CSe₂ (Pbcn, orthorhombic), pressure: 2 GPa by r2SCAN+D3(BJ) -> ΔH relative to P42/mnm -16.90 meV atom⁻¹